Computed values

With rev-vdW-DF2//r²SCAN+rVV10, we obtain for the etch step (*Ge)GeF3 + HCl(g) → *GeH + GeClF3(g) (HCl breaking the last Ge-Ge back bond; once the site has reacted with 2 F2) on F-terminated Ge(100)-(2×1) (one F per dimer atom) (in-plane cell area of 1.28 nm²) (remark: r2SCAN+rVV10 missed its lab check on barriers; a better way to the gas may need less; other bonds change too) an overall activation energy (maximum energy rise from any state to any later state, desorption included) of 1.48 eV.